PBE0-D3(BJ) on r²SCAN+rVV10 geometries run on hydrogenated amorphous silicon carbonitride (a-SiCN:H, 21 at.% H, Si₄₆N₃₂C₂₆H₂₈ cell), reaction Si-C + NH3 → Si-NH2 + H-C of one molecule with one Si-C bond, minimum encountered when sampling such bonds (remark: the same calculation in r2SCAN+rVV10 missed its lab check on reaction energies; the glass is a bond-switching model; this glass's gap and easiest reactions may be those of defects) finished: product-state energy with the free molecule plus empty glass as the zero of energy (negative = more stable) = -1.18 eV
DFT (LDA) run on NbOI₂-type monolayer NbOI₂, in a form with no polar shift, on its own relaxed lattice (remark: not checked against measurements; it has no polar well) finished: relative energy (polar phase set to zero) = 0.0 meV per 8-atom cell
r²SCAN+rVV10 run on amorphous TiO₂ with 4.1×10¹⁴ OH/cm², reaction O-H* + Hf(NMe2)4 → O-Hf(NMe2)3* + HNMe2 (Hf(NMe2)4 = tetrakis(dimethylamido)hafnium) at a full inhibitor layer of 3-hexyne (bound by hexyne + H* → C6H11*; 2.7 per nm²), less one molecule per cell,, 1.46 nm² supercell (remark: not checked against measurements; one patch of a glass that a learned potential made; the top may be a constrained point on the way into the layer) finished: TS energy relative to separated reactants = -0.57 eV, ΔE‡ shift of the TS level by the inhibitor (inhibited − uninhibited, best site on each) = 1.62 eV
RPBE//rev-vdW-DF2 run on the reaction cyclo[CH2CH2CH2CH2CH]* → cyclo[CH2CH2CH2CHCH]* + H* on Mo(111) (remark: not checked against measurements) finished: ΔE_r (each adsorbed species calculated separately) = -0.36 eV
LDA on r²SCAN+rVV10 geometries run on 180° domain wall parallel to (112̄0) in Zn₀.₉₁₇Be₀.₀₈₃O (wurtzite, P6_3mc), armchair IDB, one random alloy configuration, 240 sites (remark: not checked against measurements) finished: γ_DW = 225 mJ/m², mean DW migration barrier, planar wall, per step = 153 mJ/m²
r²SCAN on r²SCAN+rVV10 geometries run on bare Co(0001) surface, surface Co atom (bonded to 9 Co, and to C and N of the adsorbate; level with the adsorbate-free surface's top heavy atom) beside the adsorbed product of the step aniline → NHPh* + H* (aniline dissociates at a bond to H), 1.19 nm⁻² coverage (remark: the product may have lower forms) finished: atoms-in-molecules (AIM) charge on Co in the ground state = 0.20 e, Bader charge on Co in the core-hole state, including the charge of the hole = 0.06 e, Co local magnetic moment (spin part, ground state) = 1.74 Bohr magnetons, site-resolved Co spin moment after core-hole creation = 0.36 Bohr magnetons
LAK on r²SCAN geometries run on amorphous In-Ga-Zn oxide (In:Ga:Zn = 3:1:2), interstitial H (charge 0; as H on metal; nearest metals Zn at 1.9 Å, In at 2.0 Å, Ga at 2.6 Å, In at 2.9 Å and Zn at 3.0 Å) (remark: not checked against measurements; a learned potential made the glass; the structure isn't a minimum in HSE06; this form is never the stable one in HSE06) finished: standard deviation of the full EPR spectrum due to In, Ga and H hyperfine splittings = 25.0 mT, root-mean-square width of the entire electron spin resonance spectrum arising from indium, gallium and hydrogen hyperfine interactions (neglecting the nucleus that broadens it most) = 13.5 mT, spin delocalization (participation ratio, fraction of the ~170-atom cell) = 0.067
ωB97X-D3(BJ) run on the gas-phase reaction RuO4 + Si(OOH)(OSiH3)3 → RuO3(OOSi(OSiH3)3)(OH), second reactant: a molecular model of a hydroperoxide; surface modeled: silica finished: Hirshfeld charge q_Ru in reactant 1 = 1.07 e, reacting H-O bond distance in reactant 2 = 0.97 angstrom, Mayer bond order of the reacting H-O bond in the second reactant = 0.96
RPBE//rev-vdW-DF2 run on *SiCl₂CH₃ → *CH₃ + *SiCl₂ on the Si-terminated (112) facet of tetragonal-phase WSi₂ (remark: not checked against measurements) finished: ΔE_r (each adsorbed species calculated separately) = -0.02 eV
LC-ωPBE-D3(BJ)/SMD//B3LYP-D4 run on the aqueous cleavage of the Sn-O bond of Sn(OH)3-OIn(OH)2(H2O) (a cluster model of an oxide of In, Ga, Zn or Sn, such as IGZO or ITO) by H3PO4, 3 further explicit waters, etchant at 1 mol/L, a path on which the metal first binds the new group (remark: this method missed its lab check; the metal has fewer neighbors than in many solids, so may react far more easily than its film; the metal may hold too few waters; ωB97M-V's barriers on metals are below measured ones; forms with a further bridge, which can be much lower, were left out) finished: Gibbs energy of activation at 25 °C taken as the largest increase from the reactants or any preceding minimum = 71.2 kJ/mol, log10(k_Eyring/s⁻¹) per bond at 25 °C with 1 mol/L etchant = 0.3
rev-vdW-DF2 on r²SCAN+rVV10 geometries run on organosilicate glass (SiCOH) with one methyl group to each Si (modelled as Si22C22O33H66), reaction Si-CH3 + HCl → Si-Cl + CH4 of one molecule with one Si-CH3 bond, at one 1.85 Å bond picked for a low product, with the attacked Si bonded to 2 O and 2 C, and the leaving C to 3 H and 1 Si at angles of 110°, 111° and 112° to the bond (remark: barely checked against measurements; the glass is a bond-switching model; probably about 0.2 eV too low, to judge by coupled cluster on molecules) finished: ΔE‡ (relative to the separated gas molecule and glass) = 1.42 eV, activation energy relative to the molecule's lowest-energy state next to the bond = 1.27 eV
DFT-PBEsol run on α-alumina (space group R3̄c, #167), substitutional zirconium impurity at the aluminum site, charge state +1 finished: zirconium–oxygen distance for the 3 closest oxygen neighbors = 1.97 angstrom, radial force constant k_r between Zr and each of its 3 nearest O neighbours = 15.9 eV/Å², interatomic distance r between Zr and its 4th–6th closest O atoms = 2.15 angstrom, bond-stretching force constant k between Zr and its 4th through 6th closest O atoms = 4.7 eV/Å²
PBE0-D3(BJ)//ωB97X-D3(BJ) run on pre-reaction complex of the gas-phase protolysis AlH(CH₃)₂ + N₂H₄ → Al(NH₂NH)(CH₃)₂ + H₂, spin-zero state (remark: not checked against measurements) finished: 298 K enthalpy referenced to the isolated reactants = -111.8 kJ/mol
r²SCAN+rVV10 run on free-standing (011) slab of polar orthorhombic (Pca21) HfO₂ with 12 cation layers, bare slab, polar direction along c (remark: the same calculation in HSE06 missed its lab check; it may have no barrier to the lower form; only metastable; the k-mesh can miss a band edge) finished: IE from the bulk valence band edge (P⁺ face) = 5.19 eV, ionisation energy I from bulk E_v at the surface with negative bound charge = 8.22 eV
RPBE//rev-vdW-DF2 run on divanadium phosphide (space group Pnma, #62) (remark: not checked against measurements) finished: ΔH_f(298 K) from V(s) and P(s, black), harmonic approximation = -0.782 eV per atom
DFT-r2SCAN run on amorphous InGaZnO4, O atom (bonded to 2 Ga and 1 Zn; 2.73 Å from the defect) at interstitial H (charge -1; as H on metal; nearest metals In at 1.9 Å, In at 1.9 Å, Ga at 2.8 Å, Ga at 2.8 Å and Zn at 3.2 Å) (remark: such values missed their lab check; a learned potential made the glass; usually not the lowest form at this charge; includes a lasting rearrangement of the glass) finished: nuclear quadrupole coupling constant C_Q of ¹⁷O = 5.00 MHz, asymmetry η_Q of the quadrupole coupling tensor = 0.57
DFT-r2SCAN run on a-InGaZnO (In:Ga:Zn = 5:1:3), In atom (bonded to 6 O at 2.06 to 2.29 Å), non-defective cell, melt-quench realization 4 (remark: such values missed their lab check, which had only other elements; a learned potential made the glass; the sign means little, as η is near 1) finished: ¹¹⁵In nuclear quadrupole coupling constant (C_Q) = -175 MHz, asymmetry η_Q of the quadrupole coupling tensor = 0.93
r²SCAN + a Boltzmann size-effect model run on CrB-type yttrium monosilicide, monocrystalline with (111) top facet, current flow in the plane of that facet and normal to [11̄0], zero surface specularity (remark: not checked against measurements; its bulk resistivity comes from a calculation that missed its lab check) finished: ρ_film (5 nm, 295 K) = 78.9 μΩ cm, ρ_film (10 nm, 295 K) = 60.7 μΩ cm, ρ_film (20 nm, 295 K) = 50.7 μΩ cm
r²SCAN+rVV10 run on amorphous SiO2 with 4.1 OH per nm², tetraisopropoxohafnium adsorbed on a full inhibitor layer of bis(dimethylamino)dimethylsilane (bound by SiMe2(NMe2)2 + H* → SiC4H12N* + C2H7N; 2.1 per nm²), less one molecule per cell,, 1.45 nm² cell (remark: not checked against measurements; crowded by its periodic images; one patch of a glass that a learned potential made; the reference layer relaxed to a lower form; the slab has a lower form) finished: adsorption energy for molecular (undissociated) adsorption, negative if favourable = -1.13 eV
RPBE on rescaled rev-vdW-DF2 geometries run on Pt substituting for one Ni atom at a depth of 4.2 Å in Al/Ni-terminated NiAl(110) (remark: the same calculation in rev-vdW-DF2 missed its lab check on pure metals) finished: substitution energy of Pt for Ni relative to solid Pt and ferromagnetic bulk Ni = -0.52 eV
RPBE//r²SCAN+rVV10 run on LiF (100), reaction Li* + F* + Zn(C2H5)2(g) → Li(C2H5)* + ZnF(C2H5)(g) at a top Li atom (originally bonded to 5 F), 1.18 nm² surface cell (remark: not checked against measurements) finished: reaction energy of the ligand's uptake = 2.68 eV
DFT-PBEsol run on interstitial O at the metastable form of the coincidence interface of C54 TiSi2(001) with N-terminated TiN(111), one solute in every 1.38 nm², 7:19 surface cells coincident, 4.2° twist, TiN lattice strained by -3.1% and -3.6%, axes ordered from a (shortest) to c (longest) (remark: not checked against measurements; an idealized interface, with no sites tried inside the TiN; the clean interface may be only metastable) finished: ΔE_seg for the preferred segregation site, vs an interstitial site in bulk TiSi₂ (<0 = bound) = -2.54 eV
transition-state theory on ωB97M-V//PBE0-D3(BJ) run on gas-phase reaction SnMe3(NHMe) → SnHMe3 + HN=CH2 (remark: not checked against measurements) finished: log10 of the first-order rate coefficient at the high-pressure limit, in s⁻¹, at 200 °C = -15.9, log10 of the first-order rate coefficient at the high-pressure limit, in s⁻¹, at 300 °C = -10.9, log10 of the first-order rate coefficient at the high-pressure limit, in s⁻¹, at 400 °C = -7.3
LAK ΔSCF on r²SCAN geometries run on non-crystalline HfO₂ confined between the (001) faces of two TiN electrodes, Ti atom (bonded to 1 O at 2.05 Å and 5 N at 2.08 to 2.12 Å; bonded to the added O; 2.1 Å into the electrode from the electrode's outer plane) at O on N's site (in the electrode's outer plane) in a stack (remark: atoms' shifts narrowly missed their lab check; one small model of the interface; the stack has a lower, rebuilt form) finished: Ti 2p core-level shift relative to the same atom in the defect-free structure = 0.12 eV
HSE06-D3(BJ)//r²SCAN+rVV10 run on a-Si₃N₄ with 4.3 NH₂/nm² and 4.3 NH/nm², reaction CF3C2H4SH → C3H4F3S* + H* (by S-H scission, opening one of the surface's Si-N bonds), 1.16 nm² supercell (remark: r2SCAN+rVV10 missed its lab check on barriers; its edge-sharing tetrahedra may be unusually reactive; one patch of a glass that a learned potential made; the slab has a lower form) finished: activation energy from the adsorbed state = 0.77 eV, TS energy relative to separated reactants = -0.09 eV
RPBE on rescaled r²SCAN geometries run on iridium (space group Fm3̄m, #225), unsupported (110) film with a thickness of 0.68 nm, made, slab of 5 atomic layers, ordered F adlayer (9.5 atoms/nm²) on the top surface, 300 K, transport along [11̄0] (remark: not checked against measurements; functionals differ widely on its moments) finished: ballistic-limit G/W = 13.4 G₀/nm, G_ballistic/A = 1.51 ×10¹⁵ S/m², (G_bal/A)/(G_bal/A)_bulk = 0.756, fraction of bulk conductivity at the same constant scattering time = 0.470, ballistic conductance normalised by that of the bare film for the same transport direction = 0.914
DFT-r2SCAN run on a Si dangling bond (backed by two Ge and one O) near the interface of HfO2/SiO2 on Si0.75Ge0.25(001) strained to Si, 0.4 Å into the Si0.75Ge0.25 from interface 4, the lower (001) face of Si0.75Ge0.25 against SiO2, total charge 0, reaction: among the atoms of Si-Cl + H2O, a step that breaks Si-Cl and forms Si-O, Hf-Cl and Cl-H (remark: one path at one site in one model; not checked against measurements) finished: energy of the final state with respect to the neutral passivated site alone and a free H₂O molecule = -0.86 eV
PBE0-D3(BJ)/SMD//B3LYP-D4 with no outer waters run on the aqueous equilibrium [SiO(OH)3]⁻ + C6H5NO2 ⇌ [Si(C6H4NO2)(OH)4]⁻, ligand, in any protonation state: picolinate (remark: not checked against measurements, and ωB97M-V/SMD's mean absolute error on binding constants is 8.1 log units) finished: logarithm of the equilibrium constant (log_10 K) at 25 °C = -3.0
ωB97M-V//ωB97X-D3(BJ) run on the reactant complex of the gas-phase reaction HfCp2Cl2 + Si(OH)2(OSiH3)2 → Hf(OSi(OH)(OSiH3)2)CpCl2 + CpH, singlet; second reactant: a molecular model of a geminal silanol; surface modeled: silica (remark: not checked against measurements) finished: 298 K enthalpy referenced to the isolated reactants = -42.9 kJ/mol
harmonic transition-state theory on optB88-vdW//rev-vdW-DF2 run on surface step cyclo[CH(SiH₃)CHCHCHCH]* → (Cp)* + SiH₃* on the Si-terminated C54-TiSi₂(111) surface (remark: the same calculation in rev-vdW-DF2 missed its lab check on barriers; the surface itself rearranges) finished: log10 of the reverse rate constant in s⁻¹ at 300 °C, per site at unit coverages = 4.6
r²SCAN+rVV10 run on fluorosilicate glass (SiOF) with 7% F (modelled as Si36F8O68), one He atom (remark: not checked against measurements; the glass is a bond-switching model) finished: insertion energy at the most favorable site (from the gas phase, negative when bound, median across 5 cells) = -0.04 eV, median of the minimum-energy-site solution energies of 5 cells (ZPVE included, free gas as reference, negative means bound) = -0.03 eV
DD-r²SCAN run on 2H-aluminum nitride, substitutional silicon impurity at the nitrogen site, spin state with total moment 0 μB for defect charge +5 and 1 μB for defect charge +4, metastable form of the defect at charge +4 (remark: the same atoms are lower as another defect; it has rearranged away from the named sites; one charge is never the lowest (negative U); an unsure charge correction; such values missed their lab check) finished: energy released on relaxing charge state +5 from the equilibrium geometry of charge state +4 to its own = 2.21 eV, energy released on relaxing charge state +4 from the equilibrium geometry of charge state +5 to its own = 1.54 eV